First-principles data

| crystal | case | method | remark | result |
|---|---|---|---|---|
| antiparallel bilayer of CdI2-type ZnBr2 on GaSe in AbbA CbA stacking | sites lettered from the bottom, anions in capitals, strained to a common lattice | r²SCAN+rVV10 | not checked against measurements | energy with respect to the AbbA BaC stacking configuration 1.01 meV per unit cell; vertical distance between the nearest atomic planes of adjacent layers 3.307 Å; ΔV (top vacuum − bottom vacuum) 84.4 mV; interlayer breathing mode of rigid layers 25.6 1/cm; interlayer electron transfer (bottom to top) -2.13 ×10¹² cm⁻² |
| SnSSe/GaSe van der Waals bilayer in AbbA AcB stacking, upper SnSSe layer with S facing GaSe, Se facing vacuum and Sn in between | sites lettered from the bottom, anions in capitals, strained to a common lattice | LDA | not checked against measurements | energy with respect to the AbbA BaC stacking configuration 69.78 meV per unit cell; vertical distance between the nearest atomic planes of adjacent layers 3.727 Å; ΔV (top vacuum − bottom vacuum) 259.6 mV |